First-principles data

r2SCAN+rVV10 run on Ga9Mo2Ti (Fmmm) finished: density of states within about 0.4 eV of the Fermi level = 0.366 states/eV per atom
AM05 run on SnAg2Cu (C2/m) finished: density of states within about 0.4 eV of the Fermi level = 0.303 states/eV per atom